Calculated properties

r2SCAN with a full core hole gives an O atom (neighbours Ga at 1.79 Å (which has 4 O), Ga at 1.87 Å (4 O), Ga at 2.08 Å (5 O)) in amorphous ternary oxide containing indium and gallium in a mole ratio of 1 to 2 (defect-free, quenched sample 4, 1 eV broadening, energy scale calibrated to ZnO's measured peak) (remark: such values missed their lab check; a learned potential made the glass) a X-ray absorption onset E_onset at the O K edge (0.25 Mb criterion) of 532.58 eV, an intensity-weighted mean energy of the O K-edge absorption (528–548 eV) of 539.10 eV, an O K-edge NEXAFS peak position (1st of 4) of 536.1 eV, a photon energy of O K-edge absorption peak 2 of 4 of 539.5 eV, a photon energy at the 3rd of 4 O K-edge absorption maxima of 544.3 eV and an O K-edge XAS peak position (4th of 4 peaks) of 547.2 eV. r2SCAN with a full core hole predicts that an O atom (of a hydroxyl; neighbours In at 2.13 Å (which has 5 O), In at 2.19 Å (6 O); H at 0.987 Å; 0.99 Å from the defect) at interstitial H (charge +1; as a hydroxyl; nearest metals In at 2.6 Å, In at 2.6 Å, In at 2.9 Å, Ga at 3.1 Å and In at 3.1 Å) in amorphous InGaZnO4 with a low mass density of 5.24 g cm⁻³ (1 eV broadening, energy scale calibrated to ZnO's measured peak) (remark: such values missed their lab check; a learned potential made the glass) has a X-ray absorption onset E_onset at the O K edge (0.25 Mb criterion) of 532.77 eV, an intensity-weighted mean energy of the O K-edge absorption (528–548 eV) of 539.19 eV, an O K-edge NEXAFS peak position (1st of 2) of 535.8 eV and a photon energy of O K-edge absorption peak 2 of 2 of 538.7 eV. r2SCAN with half a core hole predicts that an O atom (neighbours In at 2.11 Å (which has 6 O), In at 2.16 Å (6 O), In at 2.21 Å (6 O), Zn at 2.22 Å (5 O)) in amorphous InGaZnO_x (In/Ga/Zn molar ratio 3/2/1) (defect-free, quenched sample 6, 1 eV broadening, energy scale calibrated to ZnO's measured peak) (remark: such values missed their lab check; a learned potential made the glass) has a X-ray absorption onset E_onset at the O K edge (0.25 Mb criterion) of 531.33 eV, an intensity-weighted mean energy of the O K-edge absorption (528–548 eV) of 538.41 eV, an O K-edge NEXAFS peak position (1st of 4) of 533.0 eV, a photon energy of O K-edge absorption peak 2 of 4 of 536.2 eV, a photon energy at the 3rd of 4 O K-edge absorption maxima of 537.8 eV and an O K-edge XAS peak position (4th of 4 peaks) of 540.4 eV. r2SCAN with half a core hole gives an O atom (neighbours Zn at 1.89 Å (which has 3 O), Zn at 1.91 Å (3 O), Zn at 1.95 Å (4 O), Zn at 2.13 Å (4 O); 2.73 Å from the defect) at an O vacancy (charge +2; the missing O was bonded to 1 Ga and 2 Zn; nearest metals Ga at 2.3 Å, Zn at 2.4 Å, Zn at 2.9 Å, Ga at 2.9 Å and Ga at 3.1 Å) in amorphous Ga-Zn oxide (Ga:Zn = 1:1) (1 eV broadening, energy scale calibrated to ZnO's measured peak) (remark: such values missed their lab check; a learned potential made the glass) a X-ray absorption onset E_onset at the O K edge (0.25 Mb criterion) of 531.75 eV, an intensity-weighted mean energy of the O K-edge absorption (528–548 eV) of 538.94 eV, an O K-edge NEXAFS peak position (1st of 2) of 533.3 eV and a photon energy of O K-edge absorption peak 2 of 2 of 538.2 eV. r2SCAN with a full core hole gives an O atom (of a hydroxyl; neighbours Zn at 2.12 Å (which has 5 O), In at 2.18 Å (5 O), In at 2.34 Å (6 O); H at 0.987 Å; 0.99 Å from the defect) at interstitial H (charge +1; as a hydroxyl; nearest metals In at 2.5 Å, Zn at 2.5 Å, In at 2.6 Å, In at 2.8 Å and In at 3.0 Å) in amorphous In-Ga-Zn oxide (In:Ga:Zn = 4:1:1) (1 eV broadening, energy scale calibrated to ZnO's measured peak) (remark: such values missed their lab check; a learned potential made the glass) a X-ray absorption onset E_onset at the O K edge (0.25 Mb criterion) of 533.26 eV, an intensity-weighted mean energy of the O K-edge absorption (528–548 eV) of 539.01 eV and an O K-edge XAS peak position (only peak) of 537.8 eV. r2SCAN with a full core hole gives an O atom (neighbours Zn at 1.84 Å (which has 3 O), Zn at 1.98 Å (4 O), Zn at 2.00 Å (4 O), Zn at 2.02 Å (4 O); 3.3 Å from the defect) at an O vacancy (charge +2; the missing O was bonded to 4 Zn; nearest metals Zn at 2.4 Å, Zn at 2.5 Å, Zn at 2.7 Å, Zn at 2.8 Å and Zn at 3.2 Å) in amorphous ternary oxide containing gallium and zinc in a mole ratio of 1 to 2 (1 eV broadening, energy scale calibrated to ZnO's measured peak) (remark: such values missed their lab check; a learned potential made the glass) a X-ray absorption onset E_onset at the O K edge (0.25 Mb criterion) of 531.88 eV, an intensity-weighted mean energy of the O K-edge absorption (528–548 eV) of 538.87 eV, an O K-edge NEXAFS peak position (1st of 3) of 533.6 eV, a photon energy of O K-edge absorption peak 2 of 3 of 536.2 eV and a photon energy at the 3rd of 3 O K-edge absorption maxima of 544.9 eV. r2SCAN with a full core hole gives an O atom (neighbours Ga at 1.89 Å (which has 5 O), Ga at 1.89 Å (5 O), Zn at 1.98 Å (4 O)) in amorphous InGaZnO_x (In/Ga/Zn molar ratio 1/2/1) (defect-free, quenched sample 8, 1 eV broadening, energy scale calibrated to ZnO's measured peak) (remark: such values missed their lab check; a learned potential made the glass) a X-ray absorption onset E_onset at the O K edge (0.25 Mb criterion) of 532.54 eV, an intensity-weighted mean energy of the O K-edge absorption (528–548 eV) of 538.43 eV and an O K-edge XAS peak position (only peak) of 534.9 eV. LAK with a full core hole on r2SCAN geometries predicts that an O atom (neighbours Ga at 1.86 Å (which has 4 O), Zn at 2.04 Å (5 O), In at 2.18 Å (6 O), In at 2.46 Å (6 O)) in amorphous In-Ga-Zn oxide (In:Ga:Zn = 2:1:1) (defect-free, quenched sample 7, 1 eV broadening, energy scale calibrated to ZnO's measured peak) (remark: such values missed their lab check; a learned potential made the glass) has a X-ray absorption onset E_onset at the O K edge (0.25 Mb criterion) of 531.90 eV, an intensity-weighted mean energy of the O K-edge absorption (528–548 eV) of 538.30 eV and an O K-edge XAS peak position (only peak) of 537.7 eV. r2SCAN with half a core hole gives an O atom (neighbours Zn at 1.96 Å (which has 4 O), Zn at 2.03 Å (4 O), Zn at 2.05 Å (4 O), Zn at 2.10 Å (4 O)) in amorphous Ga-Zn oxide (Ga:Zn = 1:5) (defect-free, quenched sample 2, 1 eV broadening, energy scale calibrated to ZnO's measured peak) (remark: such values missed their lab check; a learned potential made the glass) a X-ray absorption onset E_onset at the O K edge (0.25 Mb criterion) of 531.51 eV, an intensity-weighted mean energy of the O K-edge absorption (528–548 eV) of 538.58 eV, an O K-edge NEXAFS peak position (1st of 3) of 533.7 eV, a photon energy of O K-edge absorption peak 2 of 3 of 537.3 eV and a photon energy at the 3rd of 3 O K-edge absorption maxima of 547.0 eV. r2SCAN with half a core hole predicts that an O atom (neighbours Ga at 1.82 Å (which has 4 O), Ga at 1.84 Å (4 O), Zn at 2.05 Å (4 O)) in amorphous ternary oxide containing gallium and zinc in a mole ratio of 2 to 1 (defect-free, quenched sample 4, 1 eV broadening, energy scale calibrated to ZnO's measured peak) (remark: such values missed their lab check; a learned potential made the glass) has a X-ray absorption onset E_onset at the O K edge (0.25 Mb criterion) of 532.82 eV, an intensity-weighted mean energy of the O K-edge absorption (528–548 eV) of 539.16 eV, an O K-edge NEXAFS peak position (1st of 2) of 538.4 eV and a photon energy of O K-edge absorption peak 2 of 2 of 544.2 eV. LAK with a full core hole on r2SCAN geometries predicts that an O atom (neighbours Zn at 1.97 Å (which has 4 O), In at 2.15 Å (4 O), In at 2.22 Å (6 O), In at 2.34 Å (6 O); 2.69 Å from the defect) at an O vacancy (charge +2; the missing O was bonded to 3 In; nearest metals In at 2.0 Å, In at 2.5 Å, In at 3.4 Å, In at 3.5 Å and In at 3.7 Å) in amorphous In-Zn oxide (In:Zn = 2:1) (1 eV broadening, energy scale calibrated to ZnO's measured peak) (remark: such values missed their lab check; a learned potential made the glass) has a X-ray absorption onset E_onset at the O K edge (0.25 Mb criterion) of 531.03 eV, an intensity-weighted mean energy of the O K-edge absorption (528–548 eV) of 538.00 eV, an O K-edge NEXAFS peak position (1st of 3) of 534.7 eV, a photon energy of O K-edge absorption peak 2 of 3 of 536.7 eV and a photon energy at the 3rd of 3 O K-edge absorption maxima of 540.0 eV. r2SCAN with a full core hole gives an O atom (neighbours Ga at 1.92 Å (which has 5 O), In at 2.06 Å (6 O), In at 2.13 Å (6 O)) in amorphous ternary oxide containing indium and gallium in a mole ratio of 2 to 1 (defect-free, quenched sample 3, 1 eV broadening, energy scale calibrated to ZnO's measured peak) (remark: such values missed their lab check; a learned potential made the glass) a X-ray absorption onset E_onset at the O K edge (0.25 Mb criterion) of 531.38 eV, an intensity-weighted mean energy of the O K-edge absorption (528–548 eV) of 538.99 eV, an O K-edge NEXAFS peak position (1st of 3) of 534.6 eV, a photon energy of O K-edge absorption peak 2 of 3 of 539.8 eV and a photon energy at the 3rd of 3 O K-edge absorption maxima of 544.2 eV. r2SCAN with half a core hole predicts that an O atom (neighbours Ga at 1.81 Å (which has 4 O), Zn at 2.03 Å (4 O), In at 2.07 Å (5 O)) in amorphous InGaZnO_x (In/Ga/Zn molar ratio 2/1/3) (defect-free, quenched sample 7, 1 eV broadening, energy scale calibrated to ZnO's measured peak) (remark: such values missed their lab check; a learned potential made the glass) has a X-ray absorption onset E_onset at the O K edge (0.25 Mb criterion) of 531.72 eV, an intensity-weighted mean energy of the O K-edge absorption (528–548 eV) of 539.07 eV, an O K-edge NEXAFS peak position (1st of 2) of 537.1 eV and a photon energy of O K-edge absorption peak 2 of 2 of 540.1 eV. r2SCAN with half a core hole gives an O atom (neighbours Zn at 1.94 Å (which has 4 O), Zn at 1.95 Å (4 O), Zn at 2.02 Å (4 O), In at 2.23 Å (6 O); 3.99 Å from the defect) at an O vacancy (charge 0; the missing O was bonded to 2 In and 2 Zn; nearest metals In at 1.2 Å, Zn at 2.0 Å, In at 2.5 Å, Zn at 2.7 Å and Zn at 3.6 Å) in amorphous ternary oxide containing indium and zinc in a mole ratio of 1 to 5 (1 eV broadening, energy scale calibrated to ZnO's measured peak) (remark: such values missed their lab check; a learned potential made the glass) a X-ray absorption onset E_onset at the O K edge (0.25 Mb criterion) of 531.89 eV, an intensity-weighted mean energy of the O K-edge absorption (528–548 eV) of 538.75 eV, an O K-edge NEXAFS peak position (1st of 3) of 534.7 eV, a photon energy of O K-edge absorption peak 2 of 3 of 537.6 eV and a photon energy at the 3rd of 3 O K-edge absorption maxima of 544.2 eV. r2SCAN with half a core hole predicts that the mean spectrum of 56 random O atoms in amorphous InGaZnO_x (In/Ga/Zn molar ratio 2/1/2) (defect-free, 1 eV broadening, energy scale calibrated to ZnO's measured peak) (remark: such values missed their lab check; a learned potential made the glass) has a X-ray absorption onset E_onset at the O K edge (0.25 Mb criterion) of 531.68 eV, an intensity-weighted mean energy of the O K-edge absorption (528–548 eV) of 538.73 eV and an O K-edge XAS peak position (only peak) of 534.8 eV. r2SCAN with half a core hole predicts that an O atom (neighbours Ga at 1.80 Å (which has 4 O), Ga at 1.82 Å (5 O), Zn at 2.09 Å (5 O); 3.04 Å from the defect) at an O vacancy (charge +2; the missing O was bonded to 3 Ga; nearest metals Ga at 2.6 Å, Ga at 2.7 Å, Ga at 2.8 Å, Ga at 3.0 Å and Ga at 3.4 Å) in amorphous Ga-Zn oxide (Ga:Zn = 5:1) (1 eV broadening, energy scale calibrated to ZnO's measured peak) (remark: such values missed their lab check; a learned potential made the glass) has a X-ray absorption onset E_onset at the O K edge (0.25 Mb criterion) of 532.54 eV, an intensity-weighted mean energy of the O K-edge absorption (528–548 eV) of 539.44 eV, an O K-edge NEXAFS peak position (1st of 2) of 536.3 eV and a photon energy of O K-edge absorption peak 2 of 2 of 540.5 eV. r2SCAN with half a core hole predicts that an O atom (of a hydroxyl; neighbours Ga at 1.89 Å (which has 4 O), Zn at 2.10 Å (5 O), Zn at 2.21 Å (4 O); H at 0.977 Å; 0.98 Å from the defect) at interstitial H (charge +1; as a hydroxyl; nearest metals Zn at 2.3 Å, Ga at 2.5 Å, Ga at 2.6 Å, Zn at 2.7 Å and Ga at 3.1 Å) in amorphous InGaZnO_x (In/Ga/Zn molar ratio 1/3/6) (1 eV broadening, energy scale calibrated to ZnO's measured peak) (remark: such values missed their lab check; a learned potential made the glass) has a X-ray absorption onset E_onset at the O K edge (0.25 Mb criterion) of 534.62 eV, an intensity-weighted mean energy of the O K-edge absorption (528–548 eV) of 540.20 eV and an O K-edge XAS peak position (only peak) of 538.8 eV. r2SCAN with a full core hole gives an O atom (neighbours Zn at 2.01 Å (which has 4 O), Zn at 2.02 Å (4 O), In at 2.17 Å (5 O), In at 2.36 Å (5 O); 2.58 Å from the defect) at an O vacancy (charge +2; the missing O was bonded to 2 In and 2 Zn; nearest metals In at 2.4 Å, In at 2.5 Å, Zn at 2.5 Å, Zn at 2.9 Å and Zn at 2.9 Å) in amorphous In-Zn oxide (In:Zn = 1:3) (1 eV broadening, energy scale calibrated to ZnO's measured peak) (remark: such values missed their lab check; a learned potential made the glass) a X-ray absorption onset E_onset at the O K edge (0.25 Mb criterion) of 531.53 eV, an intensity-weighted mean energy of the O K-edge absorption (528–548 eV) of 538.03 eV, an O K-edge NEXAFS peak position (1st of 3) of 534.3 eV, a photon energy of O K-edge absorption peak 2 of 3 of 537.3 eV and a photon energy at the 3rd of 3 O K-edge absorption maxima of 544.2 eV. r2SCAN with half a core hole gives an O atom (neighbours Ga at 1.83 Å (which has 4 O), Ga at 1.85 Å (4 O), Ga at 1.98 Å (5 O)) in amorphous In-Ga oxide (In:Ga = 1:5) (defect-free, quenched sample 1, 1 eV broadening, energy scale calibrated to ZnO's measured peak) (remark: such values missed their lab check; a learned potential made the glass) a X-ray absorption onset E_onset at the O K edge (0.25 Mb criterion) of 533.00 eV, an intensity-weighted mean energy of the O K-edge absorption (528–548 eV) of 539.23 eV and an O K-edge XAS peak position (only peak) of 536.2 eV. r2SCAN with a full core hole predicts that an O atom (neighbours Ga at 1.75 Å (which has 3 O), Ga at 1.81 Å (4 O); 2.66 Å from the defect) at an O vacancy (charge +2; the missing O was bonded to 3 Ga; nearest metals Ga at 2.4 Å, Ga at 2.5 Å, Ga at 2.7 Å, Ga at 3.1 Å and Ga at 3.7 Å) in non-crystalline Ga2O3 (1 eV broadening, energy scale calibrated to ZnO's measured peak) (remark: such values missed their lab check; a learned potential made the glass; includes a lasting rearrangement of the glass) has a X-ray absorption onset E_onset at the O K edge (0.25 Mb criterion) of 530.46 eV, an intensity-weighted mean energy of the O K-edge absorption (528–548 eV) of 538.41 eV, an O K-edge NEXAFS peak position (1st of 4) of 531.0 eV, a photon energy of O K-edge absorption peak 2 of 4 of 533.1 eV, a photon energy at the 3rd of 4 O K-edge absorption maxima of 537.8 eV and an O K-edge XAS peak position (4th of 4 peaks) of 540.7 eV. r2SCAN with half a core hole predicts that an O atom (neighbours Ga at 1.96 Å (which has 5 O), In at 2.10 Å (6 O), In at 2.28 Å (6 O), In at 2.37 Å (6 O)) in amorphous InGaZnO_x (In/Ga/Zn molar ratio 2/3/1) (defect-free, quenched sample 3, 1 eV broadening, energy scale calibrated to ZnO's measured peak) (remark: such values missed their lab check; a learned potential made the glass) has a X-ray absorption onset E_onset at the O K edge (0.25 Mb criterion) of 531.79 eV, an intensity-weighted mean energy of the O K-edge absorption (528–548 eV) of 538.57 eV, an O K-edge NEXAFS peak position (1st of 2) of 533.4 eV and a photon energy of O K-edge absorption peak 2 of 2 of 538.4 eV. LAK with a full core hole on r2SCAN geometries gives an O atom (neighbours In at 2.11 Å (which has 5 O), In at 2.17 Å (5 O), In at 2.17 Å (6 O), In at 2.18 Å (6 O)) in amorphous InGaZnO_x (In/Ga/Zn molar ratio 10/1/1) (defect-free, quenched sample 6, 1 eV broadening, energy scale calibrated to ZnO's measured peak) (remark: such values missed their lab check; a learned potential made the glass) a X-ray absorption onset E_onset at the O K edge (0.25 Mb criterion) of 531.96 eV, an intensity-weighted mean energy of the O K-edge absorption (528–548 eV) of 538.43 eV, an O K-edge NEXAFS peak position (1st of 4) of 533.9 eV, a photon energy of O K-edge absorption peak 2 of 4 of 537.8 eV, a photon energy at the 3rd of 4 O K-edge absorption maxima of 540.0 eV and an O K-edge XAS peak position (4th of 4 peaks) of 545.4 eV. LAK with a full core hole on r2SCAN geometries gives an O atom (neighbours In at 2.06 Å (which has 5 O), In at 2.08 Å (5 O), In at 2.08 Å (5 O); 2.52 Å from the defect) at an O vacancy (charge +2; the missing O was bonded to 4 In; nearest metals In at 2.4 Å, In at 2.4 Å, In at 2.4 Å, In at 2.5 Å and In at 3.1 Å) in non-crystalline In2O3 (1 eV broadening, energy scale calibrated to ZnO's measured peak) (remark: such values missed their lab check; a learned potential made the glass) a X-ray absorption onset E_onset at the O K edge (0.25 Mb criterion) of 531.17 eV, an intensity-weighted mean energy of the O K-edge absorption (528–548 eV) of 538.66 eV, an O K-edge NEXAFS peak position (1st of 5) of 532.9 eV, a photon energy of O K-edge absorption peak 2 of 5 of 536.1 eV, a photon energy at the 3rd of 5 O K-edge absorption maxima of 537.8 eV and an O K-edge XAS peak position (4th of 5 peaks) of 540.9 eV. r2SCAN with a full core hole predicts that an O atom (of a hydroxyl; neighbours Zn at 2.01 Å (which has 4 O), Ga at 2.04 Å (5 O), Zn at 2.23 Å (5 O); H at 0.987 Å; 0.99 Å from the defect) at interstitial H (charge +1; as a hydroxyl; nearest metals In at 2.5 Å, Zn at 2.5 Å, Zn at 2.5 Å, Ga at 2.7 Å and Ga at 3.0 Å) in amorphous InGaZnO_x (In/Ga/Zn molar ratio 3/1/2) (1 eV broadening, energy scale calibrated to ZnO's measured peak) (remark: such values missed their lab check; a learned potential made the glass) has a X-ray absorption onset E_onset at the O K edge (0.25 Mb criterion) of 533.80 eV, an intensity-weighted mean energy of the O K-edge absorption (528–548 eV) of 539.47 eV, an O K-edge NEXAFS peak position (1st of 3) of 536.3 eV, a photon energy of O K-edge absorption peak 2 of 3 of 538.0 eV and a photon energy at the 3rd of 3 O K-edge absorption maxima of 540.6 eV. r2SCAN with half a core hole predicts that an O atom (neighbours Zn at 1.97 Å (which has 4 O), Zn at 1.99 Å (4 O), In at 2.07 Å (5 O), In at 2.20 Å (6 O)) in amorphous In-Ga-Zn oxide (In:Ga:Zn = 5:1:3) (defect-free, quenched sample 6, 1 eV broadening, energy scale calibrated to ZnO's measured peak) (remark: such values missed their lab check; a learned potential made the glass) has a X-ray absorption onset E_onset at the O K edge (0.25 Mb criterion) of 531.94 eV, an intensity-weighted mean energy of the O K-edge absorption (528–548 eV) of 538.65 eV, an O K-edge NEXAFS peak position (1st of 3) of 535.4 eV, a photon energy of O K-edge absorption peak 2 of 3 of 537.5 eV and a photon energy at the 3rd of 3 O K-edge absorption maxima of 539.5 eV. r2SCAN with a full core hole gives an O atom (neighbours Zn at 1.90 Å (which has 3 O), Zn at 1.91 Å (3 O), Zn at 1.98 Å (5 O), In at 2.23 Å (5 O); 3.08 Å from the defect) at an O vacancy (charge +2; the missing O was bonded to 4 Zn; nearest metals Zn at 2.5 Å, Zn at 2.6 Å, Zn at 2.6 Å, Zn at 2.9 Å and Zn at 3.0 Å) in amorphous In-Ga-Zn oxide (In:Ga:Zn = 5:1:6) (1 eV broadening, energy scale calibrated to ZnO's measured peak) (remark: such values missed their lab check; a learned potential made the glass) a X-ray absorption onset E_onset at the O K edge (0.25 Mb criterion) of 531.68 eV, an intensity-weighted mean energy of the O K-edge absorption (528–548 eV) of 538.98 eV, an O K-edge NEXAFS peak position (1st of 4) of 532.7 eV, a photon energy of O K-edge absorption peak 2 of 4 of 536.6 eV, a photon energy at the 3rd of 4 O K-edge absorption maxima of 539.9 eV and an O K-edge XAS peak position (4th of 4 peaks) of 544.5 eV. r2SCAN with a full core hole gives an O atom (of a hydroxyl; neighbours In at 2.22 Å (which has 5 O), In at 2.26 Å (5 O), In at 2.27 Å (6 O); H at 1.002 Å; 1.0 Å from the defect) at interstitial H (charge +1; as a hydroxyl; nearest metals In at 2.5 Å, In at 2.6 Å, In at 2.7 Å, In at 2.8 Å and Zn at 2.9 Å) in amorphous ternary oxide containing indium and zinc in a mole ratio of 5 to 1 (1 eV broadening, energy scale calibrated to ZnO's measured peak) (remark: such values missed their lab check; a learned potential made the glass) a X-ray absorption onset E_onset at the O K edge (0.25 Mb criterion) of 532.78 eV, an intensity-weighted mean energy of the O K-edge absorption (528–548 eV) of 539.45 eV, an O K-edge NEXAFS peak position (1st of 3) of 534.6 eV, a photon energy of O K-edge absorption peak 2 of 3 of 539.3 eV and a photon energy at the 3rd of 3 O K-edge absorption maxima of 546.7 eV. r2SCAN with a full core hole gives an O atom (neighbours Zn at 1.97 Å (which has 4 O), Zn at 2.00 Å (5 O), Ga at 2.06 Å (5 O), In at 2.25 Å (5 O)) in amorphous InGaZnO_x (In/Ga/Zn molar ratio 1/4/1) (defect-free, quenched sample 6, rearranged to a lower form, 1 eV broadening, energy scale calibrated to ZnO's measured peak) (remark: such values missed their lab check; a learned potential made the glass) a X-ray absorption onset E_onset at the O K edge (0.25 Mb criterion) of 532.29 eV, an intensity-weighted mean energy of the O K-edge absorption (528–548 eV) of 538.43 eV, an O K-edge NEXAFS peak position (1st of 2) of 534.0 eV and a photon energy of O K-edge absorption peak 2 of 2 of 537.7 eV. r2SCAN with half a core hole predicts that an O atom (neighbours Ga at 1.86 Å (which has 4 O), Zn at 2.03 Å (4 O), Zn at 2.11 Å (4 O), In at 2.27 Å (6 O)) in amorphous InGaZnO_x (In/Ga/Zn molar ratio 1/3/2) (defect-free, quenched sample 8, 1 eV broadening, energy scale calibrated to ZnO's measured peak) (remark: such values missed their lab check; a learned potential made the glass) has a X-ray absorption onset E_onset at the O K edge (0.25 Mb criterion) of 532.76 eV, an intensity-weighted mean energy of the O K-edge absorption (528–548 eV) of 538.79 eV and an O K-edge XAS peak position (only peak) of 535.9 eV.